Computed values

Formula, Space group, Case, Method, Remark, Result
SnSi7, P-4m2, on the lattice of GeSi7, DFT (PBEsol), -, "elastic stiffness c44 63.27 GPa; ν (Hill average) 0.296; longitudinal wave velocity of the polycrystalline aggregate 7.393 km s⁻¹; speed of sound (shear waves, polycrystal) 3.982 km s⁻¹; Debye temperature from elastic wave velocities 484.7 K"
Ni5Mn3, I4/mmm, -, DFT (PBEsol), -, elastic stiffness c44 125.2 GPa; highest spin moment of any atom 3.401 μB
Ga6As5Sb, P3m1, on the lattice of Al6As5Sb, DFT (PBEsol), -, "elastic stiffness c44 34.88 GPa; ν (Hill average) 0.246; longitudinal wave velocity of the polycrystalline aggregate 4.623 km s⁻¹; speed of sound (shear waves, polycrystal) 2.684 km s⁻¹; Debye temperature from elastic wave velocities 308.1 K"
Mg2GeS4, P-3m1, -, MACE-MPA-0 (machine-learned potential), -, "elastic stiffness c44 23.34 GPa; ν (Hill average) 0.306; longitudinal wave velocity of the polycrystalline aggregate 5.535 km s⁻¹; speed of sound (shear waves, polycrystal) 2.927 km s⁻¹; Debye temperature from elastic wave velocities 353.1 K"
W4MoGe3, I4/mcm, on the lattice of Nb4MoGe3, PET-MAD-S 1.6 (machine-learned potential), -, "elastic stiffness c44 41.66 GPa; ν (Hill average) 0.325; longitudinal wave velocity of the polycrystalline aggregate 4.125 km s⁻¹; speed of sound (shear waves, polycrystal) 2.102 km s⁻¹; Debye temperature from elastic wave velocities 276.4 K"
FeGa2, P4/mmm, -, MACE-MPA-0 (machine-learned potential), not the ground state, "elastic stiffness c44 66.13 GPa; ν (Hill average) 0.258; longitudinal wave velocity of the polycrystalline aggregate 5.374 km s⁻¹; speed of sound (shear waves, polycrystal) 3.071 km s⁻¹; Debye temperature from elastic wave velocities 408.8 K"
Zr3N, P6322, on the lattice of Zr3O, DFT (PBEsol), -, "elastic stiffness c44 65.79 GPa; ν (Hill average) 0.314; longitudinal wave velocity of the polycrystalline aggregate 5.905 km s⁻¹; speed of sound (shear waves, polycrystal) 3.077 km s⁻¹; Debye temperature from elastic wave velocities 395.6 K"
L12 Ni3Sn, Pm-3m, -, DFT (PBEsol), -, "elastic stiffness c44 109.7 GPa; ν (Hill average) 0.298; longitudinal wave velocity of the polycrystalline aggregate 5.590 km s⁻¹; speed of sound (shear waves, polycrystal) 3.001 km s⁻¹; Debye temperature from elastic wave velocities 430.6 K"